Computed values

## a-Ga2O3, O atom (bonded to 3 Ga; 2.67 Å from the defect) (the higher in coupling of 2 such) at an O vacancy holding two H (charge 0; as two H on metals; the missing O was bonded to 3 Ga; nearest metals Ga at 1.8 Å, Ga at 1.9 Å, Ga at 2.0 Å, Ga at 2.8 Å and Ga at 3.2 Å)
LAK on r²SCAN geometries results
remark: such values missed their lab check; a learned potential made the glass
quadrupole coupling C_Q of ¹⁷O: 6.92 MHz